* CsPN2 (#227): PBEsol+D3(BJ) (remark: doubtful: it includes the strain energy of another functional's geometry) heat of formation -0.66 eV/atom